Computed values

When O-adsorbed Ru(0001) (θ = 4.0 O/nm², initially adsorbate-free surface) (0.76 nm² cell) is calculated with r²SCAN+rVV10 (remark: from a provisional projection), the mean O-Ru ICOHP (added O bonded to 3 Ru, in an hcp hollow) is -3.52 eV and the mean O-Ru bond order ICOBI (added O bonded to 3 Ru, in an hcp hollow) is 0.47.
When SiO2 in P3121 (α-quartz structure, in shear on (11-20) along [0001], other stresses relaxed) is calculated with HSE06 on r²SCAN geometries (remark: the same calculation in r2SCAN missed its lab check; the functionals may not fail in the same way; the indices depend on the axes' setting, which may be turned 180° about c from the usual one), the theoretical strength in shear τ_th (estimated at the strain of the r²SCAN stress peak) is 3.38 GPa.
When a Zn atom (bonded to 4 O at 1.96 to 2.02 Å) in amorphous 5:1:6 indium-gallium-zinc oxide (defect-free, quenched sample 3) is calculated with LAK on r²SCAN geometries (remark: such values missed their lab check; a learned potential made the glass; the sign means little, as η is near 1), the ⁶⁷Zn quadrupolar coupling constant C_Q is 14.8 MHz.
We ran LAK on r²SCAN geometries on a Zn atom (bonded to 5 O; 2.57 Å from the defect) at interstitial H (charge -1; as a hydroxyl; nearest metals Ga at 2.4 Å, Zn at 2.5 Å, Zn at 2.5 Å, Zn at 2.6 Å and Zn at 3.0 Å) in non-crystalline Ga-Zn oxide of metal composition Ga:Zn = 1:2 (remark: such values missed their lab check; a learned potential made the glass; it may ionize in a larger cell; metals trap two of the electrons, and in HSE06 such forms are almost never as stable as charge +1) and found that its ⁶⁷Zn quadrupolar coupling constant C_Q is 24.2 MHz.
When the gas-phase dissociative electron attachment e⁻ + WOBr2 → WBr2 + O⁻ is calculated with r²SCAN-D4//ωB97X-D3(BJ) (remark: not checked against measurements; a ground state's spin is unsure), the 0 K thermochemical threshold energy is 6.34 eV.
When non-polar orthorhombic (Pbcn) HfO2 with Cd on 3.12% of the cation sites and compensating vacancies on 1.56% of the O sites (stress-free, one quasi-random Hf31CdO63 cell) is calculated with r²SCAN (remark: not checked against measurements), the ΔE relative to the polar Pca2_1 phase is 41.2 meV per formula unit.
We ran r²SCAN on a Ga atom (bonded to 4 O; 3.42 Å from the defect) at interstitial H (charge -1; as H on metal; nearest metals In at 1.8 Å, In at 1.9 Å, Ga at 3.1 Å, In at 3.2 Å and In at 3.4 Å) in non-crystalline In-Ga oxide of metal composition In:Ga = 3:1 (remark: such values missed their lab check; a learned potential made the glass; usually not the lowest form at this charge; includes a lasting rearrangement of the glass) and found that its ⁷¹Ga QCC (C_Q) is 14.2 MHz and its electric field gradient asymmetry parameter is 0.43.
When a Zn atom (neighbours O at 1.90, 1.90, 2.09 and 2.13 Å; nearest metal Ga at 2.74 Å; 2.23 Å from the defect) at an O vacancy (charge +1; the missing O was bonded to 1 Ga and 3 Zn; nearest metals Ga at 1.5 Å, Zn at 1.9 Å, Zn at 2.2 Å, Zn at 2.3 Å and Zn at 3.4 Å) in non-crystalline Ga-Zn oxide of metal composition Ga:Zn = 1:5 is calculated with r²SCAN (remark: a learned potential made the glass; this form is never the stable one in HSE06), the s-orbital spin population in the atom's PAW sphere is -0.003 electrons, the n_p↑ − n_p↓ within the atomic PAW sphere is 0.000 electrons and the net spin of d character in the atom's projector augmented-wave sphere is 0.010 electrons.
When LuNiGe in Pnma (r2SCAN structure, axes b < a < c) is calculated with r²SCAN + spin-orbit coupling + Boltzmann transport with a constant mean free path (remark: the same calculation in r2SCAN missed its lab check; so anisotropic that a polycrystal's value can lie far from the mean), the 295 K Hall concentration (unsigned, from the mean Hall coefficient) is 2.37 ×10²² cm⁻³ and the Hall mobility at 295 K divided by the mean free path in nm is 1.62 cm²/(V s).
We ran rev-vdW-DF2 on the reaction AlCpI* → AlI* + (Cp)* on Al/Sc-terminated Al3Sc(111) (remark: this method puts whole depositions too far uphill) and found that its ΔE_rxn (species adsorbed separately) is -0.53 eV.
When the aqueous cleavage of the Si-C bond of Si(CH2SiH3)2(OH)-CH2SiH3 (a cluster model of SiC or SiCO) by acid hydrolysis with H3O⁺ (3 further explicit waters, etchant at 1 mol/L, dissociative path) is calculated with ωB97M-V/C-PCM//B3LYP-D4 (remark: this method missed its lab check; in ωB97M-V/SMD it lies below a neighboring minimum, so is no barrier from that side; probably too high, as the hydronium must stay beside the bond), the G_rel(TS2) at 25 °C (Si–C bond rupture and H transfer, separated reactants = 0) is 127.8 kJ/mol and the TS3 free energy referenced to the free reactants (H transfer, 25 °C) is 112.8 kJ/mol.
When polar orthorhombic (Pca21) Hf0.5Zr0.5O2 with Ti on 3.12% of the cation sites (stress-free, one quasi-random Zr16Hf15TiO64 cell, uniform polarization reversal through the tetragonal structure) is calculated with LDA (remark: the same calculation in r2SCAN+rVV10 missed its lab check; real films switch at far lower fields), the ideal coercive field from the steepest point of the switching energy profile, forward is 14.2 MV/cm and the ideal coercive field from the steepest point of the switching energy profile, backward is 13.9 MV/cm.
We ran r²SCAN with HSE06 band edges + a polaron self-interaction correction on niobium substituting for zinc in IGZO in R3m, #160 (remark: an unsure finite-size correction; such peaks were too low in GaN) and found that its emission peak energy for radiative hole capture in charge state +2 is 1.56 eV.
When an F atom (in BF2; bonded to B; one of 2 alike) of reacted BF3 (split into BF2 (on Si) and F (on Si)) on bare NiSi(010), in the setting Pnma, whose b is the shortest axis (coverage 0.89 per nm²) is calculated with PBEsol ΔSCF on r²SCAN+rVV10 geometries (remark: not checked against measurements; the thin slab distorts; the surface is metastable, as it has a lower form; other products may be lower), the chemical shift of the fluorine 1s binding energy relative to fluorine bonded to boron in BF3 vapour, corrected by adding the work function of the adsorbate-free surface is -3.70 eV.
We ran transition-state theory on r²SCAN+rVV10 (no better than guessing on published processes) on the initial uptake of tricarbonyl(cycloheptatriene)molybdenum with no inhibitor on clean Mo(110) vs. β-Si3N4(0001) bearing 6.0 OH/nm² and 6.0 NH/nm² (precursor at 10 Pa) (remark: this method missed its lab check on sticking probabilities; first steps on ideal surfaces, not a film's selectivity; the limits are for a further step that takes 1 s or no time; the slab has a lower form; this approach missed its lab check on selectivity; uptake on Mo(110) may be too high; uptake on hydroxylated Si3N4 may be too high) and found that its lower bound of log10 of the Mo(110)-to-hydroxylated-Si3N4 uptake-rate ratio at 150 °C is 11.8, its lower bound of log10 of the Mo(110)-to-hydroxylated-Si3N4 uptake-rate ratio at 250 °C is 10.8, its lower bound of log10 of the Mo(110)-to-hydroxylated-Si3N4 uptake-rate ratio at 350 °C is 10.1, its upper limit of log10 of the uptake rate on Mo(110) over that on hydroxylated Si3N4 at 150 °C is 13.1, its upper limit of log10 of the uptake rate on Mo(110) over that on hydroxylated Si3N4 at 250 °C is 12.6 and its upper limit of log10 of the uptake rate on Mo(110) over that on hydroxylated Si3N4 at 350 °C is 11.5.
We ran PBEsol on r²SCAN geometries on an additional zirconium atom in the amorphous Ta2N matrix (relaxed from the largest voids, mean over sites) (remark: the same calculation in r2SCAN missed its lab check; a learned potential made the glass; other atoms move most in some hops; the glass settled further at some sites; single hops understate the barrier to diffusion) and found that its lowest hopping barrier (single jump) is 2.55 eV and its formation energy of the saddle-point configuration of the lowest-barrier hop, with μ_Zr = E(bulk Zr) is 1.70 eV.
We ran PBEsol (partly with r²SCAN force constants) + T-matrix and Boltzmann transport on an arsenic interstitial defect in elemental silicon (charge +1, no free-carrier scattering) (remark: the same calculation in r2SCAN missed its lab check on dopants that give free carriers; from a small supercell, whose images affect the defect strongly) and found that its phononic thermal conductivity at 300 K with 1 × 10¹⁷ defects per cubic centimeter is 131 W/mK, its lattice thermal conductivity (LTC) with 1 × 10^18 defects/cm^3 at T = 300 K is 126 W/mK, its phononic thermal conductivity at 300 K with 1 × 10¹⁹ defects per cubic centimetre is 101 W/mK and its lattice heat conductivity for 1 × 10²⁰ defects per cubic centimetre at 300 K is 53.8 W/mK.
When F on N's site next to a vacancy of Ga in wurtzite GaN in P63mc (net spin 2 μB at charge +1 and 1 μB at charge 0) is calculated with HSE06 (remark: the spin is unsure), the trap level E_t − E_v (+/0) is 1.11 eV and the trap depth E_c − E_t (+/0) is 2.10 eV.
When 6R-calcium disilicide in R-3m, #166 (r2SCAN structure) is calculated with HSE06, the ballistic conductance per unit area across the (0001) plane is 0.0941 ×10¹⁵ S/m², the ballistic conductance per unit area across the (10-10) plane is 0.166 ×10¹⁵ S/m², the ballistic conductance per unit area across the (11-20) plane is 0.165 ×10¹⁵ S/m² and the ballistic conductance per unit area across the (10-11) plane is 0.167 ×10¹⁵ S/m².
When RbAu4In2 in I4/mcm, #140 (r2SCAN structure) is calculated with PBEsol + Boltzmann transport with a constant mean free path (remark: not checked against measurements), the orbital magnetoresistance with the field perpendicular to the current (three-axis average, field × mean free path = 100 T nm) is 8.6 %, the orbital magnetoresistance with the field perpendicular to the current (three-axis average, field × mean free path = 1000 T nm) is 160 %, the ordinary (orbital) longitudinal magnetoresistance averaged over three axes at a field–mean-free-path product of 100 T nm is 5.2 % and the ordinary (orbital) longitudinal magnetoresistance averaged over three axes at a field–mean-free-path product of 1000 T nm is 59 %.
We ran harmonic transition-state theory on RPBE//rev-vdW-DF2 on the reaction Pt(CH3)2(cod)* → Pt(CH2)(CH3)(cod)* + H* on Si-terminated PtSi(011) (axes b < a < c) (cod: 1,5-cyclooctadiene) (remark: it probably has a faster way to split) and found that its lg(k_fwd/s⁻¹) at 200 °C is 1.0, its lg(k_fwd/s⁻¹) at 300 °C is 3.1, its lg(k_fwd/s⁻¹) at 400 °C is 4.5, its common logarithm of the rate constant of the back reaction in s⁻¹ per site, at 300 °C and unit coverages is -2.5 and its log10 of the reactive sticking probability at 300 °C is -14.0.
When zinc cluster (n = 6) on a bare AlN(10-10) substrate (lowest heaped or upright form) is calculated with r²SCAN+rVV10, the shortest intracluster Zn–Zn distance is 2.39 Å, the distance to the nearest surface N atom is 1.98 Å, the cluster charge by Bader (QTAIM) partitioning is 0.04 e, the Hirshfeld-partitioned net spin moment on the supported cluster is 0.0 μ_B and the cluster–substrate binding energy excluding the relaxation of the detached cluster (positive = bound) is 6.43 eV.
When the gas-phase reaction Mo(CO)5 + Si(OH)(CH3)(OSiH3)2 → MoH(OSi(CH3)(OSiH3)2)(CO)5 (second reactant: a molecular model of a silanol beside a methyl; surface modeled: a low-k organosilicate) is calculated with ωB97X-D3(BJ) (remark: the product's new H bridges the metal and a ligand's carbon), the change in entropy from reactants to products at 298 K and 1 bar is -195.7 J/(mol K) and the ΔZPE_rxn is -3.1 kJ/mol.
When the reaction Si2H6* → SiH3SiH2* + H* on Mo/Si-terminated tetragonal MoSi2(110) is calculated with optB88-vdW//rev-vdW-DF2 (remark: not checked against measurements; an adsorbate has partly split), the ΔE_rxn (species adsorbed separately) is -0.24 eV.